r²SCAN+SOC predicts that Nb substituting for Sc in ScPtGa in P-6m2 (1 in 12) (remark: doubtful: it includes the strain energy of another functional's geometry) has a substitution energy E_sub of 1.3 eV.
DFT (PBEsol) gives gold cobalt sulfide (AuCoS2) in R-3m a lowest optical-branch frequency at the BZ center (negative for an imaginary mode) of 87.01 1/cm.
vdW-DF3-opt1 predicts that a (110)-oriented intermetallic HfPd5In4 surface in P4/mmm (9.4 Å thick film) has a vacuum work function of 4.6 eV.
DFT (PBEsol) predicts that a neutral fluorine monovacancy in trigonal K2GeF6 (27 atoms per supercell) (remark: doubtful: differences from other cells or methods may come from unequal k-meshes, smearings or other settings) has a highest spin moment of any atom of 0.128 μB.
DFT (PBEsol) predicts that zinc at the tin position (9-fold site) in intermetallic Sr3Ga2Sn3 in P2_1/m (1/12 substitution) has a substitution energy E_sub of 0.8 eV.
DFT (PBEsol) gives a (110)-oriented intermetallic Nb3Ni2 surface in I4/mmm (4.5 Å thick film) a surface energy of 2.2 J/m^2.
r²SCAN+SOC predicts that Sn substituting for In (site 3 of 3) in Au5Ag6In3 in P3m1 (16.7% Sn) has a DOS near E_F (about ±0.4 eV) of 0.287 states/eV per atom.
r2SCAN meta-GGA gives a freestanding sheet of tin zinc selenide (SnZnSe2) in P6_3mc (2 layers thick) (remark: doubtful) an E_vac − E_VBM of 6.5 eV.
DFT (PBEsol) predicts that gallium at the silicon position (site 4 of 5) in W4GeSi7 in P4mm (1/28 substitution) has a DOS near E_F (about ±0.4 eV) of 0.175 states/eV per atom.
r²SCAN+rVV10 gives a neutral oxygen monovacancy in MgMnTeO6 in P312 (27 atoms per supercell) (remark: not the ground state) a cell spin magnetic moment of 9 μB and a highest spin moment of any atom of 2.788 μB.
r2SCAN meta-GGA gives intermetallic LaPt3Al2 in Cmcm a DOS near E_F (about ±0.4 eV) of 0.436 states/eV per atom.
r2SCAN meta-GGA gives the (10-11) face of indium chromium oxide (InCrO3) in R-3 (8.6 Å thick film) a surface energy of 1.8 J/m^2.
DFT (PBEsol) gives a neutral Zn interstitial in Ca3Zn in Cmcm (24-atom cell, Ca-rich) (remark: doubtful) an E_form of 0.5 eV.
MGGAC gives the (111) face of palladium thallium chloride (PdTl2Cl6) in Fm-3m (11.2 Å thick film) a CBM depth below vacuum of 5.9 eV.
B3PW91 gives tin at the bismuth position in bismuth chromium sulfide (BiCrS3) in P-1 (1/6 substitution) (remark: doubtful) a computed largest eigenvalue gap in the neighborhood of the Fermi level of 0.596 eV and a computed occupied-unoccupied gap of 0.596 eV.
HISS predicts that a (101)-oriented slab of calcium chloride (CaCl2) (t ≈ 14 Å, outermost Cl atoms replaced with Br) has a computed lowest direct bandgap of 6.215 eV.
DFT (PBEsol) predicts that manganese at the iron position (site 3 of 4) in intermetallic Fe9CoPt2 in P4/mmm (1/18 substitution) has a substitution energy E_sub of 0.2 eV.
r2SCAN meta-GGA gives lead at the sodium position in cesium rubidium sodium selenide (CsRbNa2Se2) in P4mm (1/8 substitution) a substitution energy E_sub of 2.6 eV.
rVV10 predicts that magnesium at the platinum position in platinum telluride (PtTe) in R-3m (x_Mg = 3.85%) (remark: doubtful: the k-mesh, or the interpolation on it, may be too coarse) has a DOS near E_F (about ±0.4 eV) of 0.510 states/eV per atom.
r2SCAN meta-GGA predicts that hafnium at the tungsten position (site 3 of 3) in titanium tungsten carbide (Ti5W3C4) in R3m (1/12 substitution) (remark: doubtful: the average over energy may be far from the value at the Fermi level itself, and can even change the other way) has a DOS near E_F (about ±0.4 eV) of 0.637 states/eV per atom.
HSE06 hybrid DFT gives magnesium copper silver iodide (MgCuAgI4) in I-4 a cell volume per atom of 36 Å³ per atom.
DFT (PBEsol) gives a (100)-oriented Ag5Se2S surface in Imm2 (8.8 Å thick film) a DOS near E_F (about ±0.2 eV) of 0.464 states/eV per atom.
r2SCAN meta-GGA predicts that a (110)-oriented intermetallic Zn3Al surface in P4/mmm (9.8 Å thick film) has a surface energy of 1.1 J/m^2.
HSE12s gives the (11-20) face of strontium gold arsenide (SrAuAs) in P-6m2 (4.4 Å thick film) (remark: doubtful: this k-mesh is coarse for a metal) an E_vac − E_VBM of 3.3 eV.
DD-PBE0 predicts that selenium at the chlorine position (site 2 of 3) in sodium silver chloride (Na4AgCl5) in C2/m (1/15 substitution) (remark: doubtful) has a computed largest eigenvalue gap in the neighborhood of the Fermi level of 3.199 eV.
HISS predicts that a neutral yttrium monovacancy in intermetallic Y2AgCu4Ga3 in P-4m2 (30 atoms per supercell) has a DOS near E_F (about ±0.4 eV) of 0.390 states/eV per atom.
HSEsol gives Sr2MgSb2 in Cmc21 a computed band-gap energy of 1.4 eV.
mBEEF gives a (101)-oriented intermetallic PtPd2Al surface in I4/mcm (11.1 Å thick film) a vacuum work function of 5.0 eV.
DFT-LDA predicts that a (10-10)-oriented intermetallic Sr6Pt2Pd surface in P-31m (12.7 Å thick film) has a vacuum work function of 2.1 eV.
HSE06 hybrid DFT gives a (010)-oriented Cu2CdSiS3Se surface in Cm (15.5 Å thick film) a mean NN distance of 2.238 Å, a geometric slab thickness excluding atomic radii of 15.56 Å and a shortest interatomic contact of 2.062 Å.
DFT (PBEsol) gives rubidium potassium gallium hydride (RbKGa2H2) in Cm a computed band-gap energy of 0.0 eV.
rMS-RPBEl predicts that the (110) surface of PtNi4 in I4/m (4.0 Å film) has a vacuum work function of 4.1 eV.